Calculations on a neutral Ar interstitial (Ar_i) in Ca4AuZn (P4/mmm) (relative to the pure elements, supercell of 24 atoms) with HSE06 (remark: doubtful: it includes the strain energy of another functional's geometry) yield an energy of formation of 2.86 eV.
With PBEsol, we obtain for a neutral vacant Y site (Va_Y) (next to 3 Mg, 12 Ni and 1 Y) in MgY3Ni8 (Cm) (relative to the pure elements, supercell of 36 atoms) (remark: doubtful: it relaxed to a cell whose proportions differ from the given one's by over 8%) an energy of formation of 2.48 eV.
With HSE06, we obtain for a neutral Ta vacancy in MgTaRuCo (F-43m) (32-atom cell, from the pure elements) (remark: doubtful: it includes the strain energy of another functional's geometry) an energy of formation of 5.82 eV.
With r2SCAN, we obtain for neutral Mg on the Ge site (Mg_Ge) in MgGeP2O8 (C2/m) (relative to the pure elements, supercell of 48 atoms) an energy of formation of 0.59 eV.
With r2SCAN, we obtain for a neutral vacant Li site (Va_Li) (site 1 of 2) in Li2YScSe4 (P2/m) (relative to the pure elements, supercell of 32 atoms) an energy of formation of 3.13 eV.
Calculations on neutral Si on the Nb site (Si_Nb) in NbSi4C5 (R3m) (relative to the pure elements, supercell of 40 atoms) with PBEsol yield an energy of formation of -0.67 eV.
Calculations on a neutral vacant In site (Va_In) (site 2 of 2) in CsYIn2Br6 (R3) (relative to the pure elements, supercell of 30 atoms) with MACE-MPA-0+D3(BJ) (machine-learned potential) yield an energy of formation of 0.14 eV.
Calculations on the neutral Pd self-interstitial (Pd_i) in LuPdAs (P31m) (relative to the pure elements, supercell of 27 atoms) with PET-MAD-S 1.6 (machine-learned potential) yield an energy of formation of 2.03 eV.
Calculations on neutral S on the Ge site (S_Ge) in PtGeS2Se (C2/m) (relative to the pure elements, supercell of 30 atoms) with HSE06 (remark: doubtful: it includes the strain energy of another functional's geometry) yield an energy of formation of 3.46 eV.
With r2SCAN+D3(BJ), we obtain for a neutral Li interstitial (Li_i) in MgS (F-43m) (54-atom host supercell, Mg-rich regime) (remark: doubtful: it includes the strain energy of another functional's geometry) an energy of formation of 0.82 eV.
Calculations on a neutral vacant Ge site (Va_Ge) (site 3 of 6) in Ge6STe5 (Pm) (relative to the pure elements, supercell of 24 atoms) with HSE06 (remark: doubtful: it includes the strain energy of another functional's geometry) yield an energy of formation of 1.09 eV.
Calculations on a neutral vacant N site (Va_N) in SrTaNO2 (I4cm) (relative to the pure elements, supercell of 40 atoms) with SevenNet-0+D3(BJ) (machine-learned potential) yield an energy of formation of 2.79 eV.
Calculations on a neutral O vacancy in La4Cu2O (I4/mmm) (35-atom cell, from the pure elements) with r2SCAN yield an energy of formation of 6.79 eV.
Calculations on a neutral vacant Zn site (Va_Zn) in CaAg2Zn2 (I4/mmm) (relative to the pure elements, supercell of 25 atoms) with MS-B86bl (remark: doubtful: it includes the strain energy of another functional's geometry) yield an energy of formation of 0.75 eV.
With PBEsol+D3, we obtain for a neutral vacant Bi site (Va_Bi) in Sr2AlBiO6 (P2_1/c) (relative to the pure elements, supercell of 40 atoms) (remark: doubtful: it includes the strain energy of another functional's geometry) an energy of formation of 8.66 eV.
With vdW-DF2, we obtain for a neutral H interstitial (H_i) in ScCoSn4 (Fmmm) (relative to the pure elements, supercell of 24 atoms) (remark: doubtful: it includes the strain energy of another functional's geometry) an energy of formation of 0.41 eV.